r²SCAN run on Tl₄SrZn₃F₁₂ (Im-3m, cubic) finished: electron density of states mass = 0.56 m_e, effective density of conduction states at 300 K = 1e+19 per cm³, distance to the next conduction band = 0.15 eV, hole mass = 3.4 m_e, hole density of states mass = 12 m_e, effective density of valence states at 300 K = 1.1e+21 per cm³
r2SCAN+U run on Ag₃UBr₂F₆ (C2/m, monoclinic) finished: electron density of states mass = 37 m_e, effective density of conduction states at 300 K = 5.7e+21 per cm³, distance to the next conduction band of its spin = 0.00 eV, distance to the conduction bottom of the other spin = 0.06 eV, hole mass = 1.8 m_e, hole density of states mass = 2.9 m_e
r2SCAN+rVV10 run on Rb₂Sc₂ZrS₆ (C2/m, monoclinic) finished: electron density of states mass = 1.9 m_e, effective density of conduction states at 300 K = 6.6e+19 per cm³, distance to the next conduction band = 0.25 eV, hole mass = 0.70 m_e, hole density of states mass = 1.9 m_e, effective density of valence states at 300 K = 6.5e+19 per cm³
r²SCAN run on RbPu₄O₁₂ (C2/m, monoclinic) finished: electron density of states mass = 1.6 m_e, effective density of conduction states at 300 K = 5.3e+19 per cm³, distance to the next conduction band of its spin = 0.32 eV, distance to the conduction bottom of the other spin = 0.88 eV, hole mass = 3.8 m_e, hole density of states mass = 3.4 m_e
r2SCAN+U+rVV10 run on Na2TlTiBr6 (P1) finished: electron density of states mass = 4.0 m_e, effective density of conduction states at 300 K = 2e+20 per cm³, distance to the next conduction band of its spin = 0.02 eV, distance to the conduction bottom of the other spin = 0.66 eV, hole mass = 3.0 m_e, hole density of states mass = 2.1 m_e
r²SCAN run on Cd3SeF4 (Cc) finished: electron density of states mass = 0.28 m_e, effective density of conduction states at 300 K = 3.6e+18 per cm³, distance to the next conduction band = 2.45 eV, hole mass = 4.8 m_e, hole density of states mass = 7.5 m_e, effective density of valence states at 300 K = 5.2e+20 per cm³
r2SCAN+rVV10 run on K₃ErBi₂S₆ (C2/m, monoclinic) finished: electron density of states mass = 1.1 m_e, effective density of conduction states at 300 K = 3.1e+19 per cm³, distance to the next conduction band = 0.98 eV, hole mass = 0.99 m_e, hole density of states mass = 6.8 m_e, effective density of valence states at 300 K = 4.5e+20 per cm³
r2SCAN+U run on AcCoSbO₆ (C2, monoclinic) finished: electron density of states mass = 11 m_e, effective density of conduction states at 300 K = 9.7e+20 per cm³, distance to the next conduction band of its spin = 0.09 eV, hole mass = 5.3 m_e, hole density of states mass = 5.3 m_e, effective density of valence states at 300 K = 3e+20 per cm³
r2SCAN+rVV10 run on BaCuInSe₃ (Cmcm, orthorhombic) finished: electron density of states mass = 0.14 m_e, effective density of conduction states at 300 K = 1.3e+18 per cm³, distance to the next conduction band = 1.28 eV, hole mass = 1.4 m_e, hole density of states mass = 2.7 m_e, effective density of valence states at 300 K = 1.1e+20 per cm³
r2SCAN+rVV10 run on Sr₄AsSe₂I (P2/m, monoclinic) finished: electron density of states mass = 0.51 m_e, effective density of conduction states at 300 K = 9.1e+18 per cm³, distance to the next conduction band = 1.09 eV, hole mass = 0.66 m_e, hole density of states mass = 1.0 m_e, effective density of valence states at 300 K = 2.6e+19 per cm³
r2SCAN+U run on Li₂SrUCl₈ (Cmmm, orthorhombic) finished: electron density of states mass = 9.5 m_e, effective density of conduction states at 300 K = 7.3e+20 per cm³, distance to the next conduction band of its spin = 0.05 eV, distance to the conduction bottom of the other spin = 0.87 eV, hole density of states mass = 20 m_e, effective density of valence states at 300 K = 2.2e+21 per cm³
r²SCAN run on Ag2TiSiO5 (P4/nmm) finished: electron density of states mass = 0.55 m_e, effective density of conduction states at 300 K = 1e+19 per cm³, distance to the next conduction band = 0.86 eV, hole mass = 1.3 m_e, hole density of states mass = 1.3 m_e, effective density of valence states at 300 K = 3.7e+19 per cm³
r2SCAN+U run on Na₃LiCrSbO₆ (C2, monoclinic) finished: electron density of states mass = 0.54 m_e, effective density of conduction states at 300 K = 9.9e+18 per cm³, distance to the next conduction band of its spin = 0.59 eV, hole mass = 9.2 m_e, hole density of states mass = 12 m_e, effective density of valence states at 300 K = 1e+21 per cm³
r2SCAN+rVV10 run on Na₄HgP₂ (R-3m, rhombohedral) finished: electron density of states mass = 2.1 m_e, effective density of conduction states at 300 K = 7.4e+19 per cm³, distance to the next conduction band = 1.43 eV, hole mass = 1.4 m_e, hole density of states mass = 3.4 m_e, effective density of valence states at 300 K = 1.6e+20 per cm³
r2SCAN+rVV10 run on Cs₃Re₂NCl₁₀ (I4/mmm, tetragonal) finished: electron density of states mass = 4.9 m_e, effective density of conduction states at 300 K = 2.7e+20 per cm³, distance to the next conduction band of its spin = 0.00 eV, hole mass = 20 m_e, hole density of states mass = 9.6 m_e, effective density of valence states at 300 K = 7.5e+20 per cm³
r²SCAN run on SrAg2GeS4 (I222) finished: electron density of states mass = 0.28 m_e, effective density of conduction states at 300 K = 3.8e+18 per cm³, distance to the next conduction band = 1.47 eV, hole mass = 0.46 m_e, hole density of states mass = 0.48 m_e, effective density of valence states at 300 K = 8.4e+18 per cm³